Calculated properties

Cu2CdGeSe3S (space group Cm, No. 8)
functional: DFT-r2SCAN
ε_elec from r2SCAN: 10.83

SrCu9Zn4 (space group I4/mcm, No. 140)
functional: DFT-r2SCAN
r2SCAN electron-phonon resistivity at room temperature in the lowest-resistivity direction: 8.18 μΩ-cm
ρ_max/ρ_min over crystal directions in r2SCAN: 1.56
Ziman resistivity ρe-ph at T = 77 K (r²SCAN): 1.88 μΩ-cm
phonon-limited temperature coefficient of resistivity α (r2SCAN, 300 K): 0.354 % per K
Drude relaxation time at room temperature (r2SCAN): 14.5 fs
ħω_p (r²SCAN): 5.60 eV

Fe3RuS8 (space group P2/m, No. 10)
functional: r²SCAN+rVV10
E_f: -0.59 eV/atom

Cu4TiTeSe3 (space group R3m, No. 160)
functional: DFT-HSE06
V/N: 21.1 Å^3/atom

LaNb3O8 (space group Pmma, No. 51)
functional: DFT-r2SCAN
rigidity modulus: 70 GPa
E: 186 GPa

BiSnSe3 (space group R3m, No. 160)
functional: r²SCAN+rVV10
E_f: -0.39 eV/atom

CaIn3Se4 (space group Pm-3m, No. 221)
functional: r²SCAN+rVV10
density ρ: 5.78 g/cc
energy of cohesion: 3.61 eV/atom
D(EF): 0.395 per eV per atom

SrCu9Al4 (space group I4/mcm, No. 140)
functional: DFT-r2SCAN
V/N: 14.4 Å^3/atom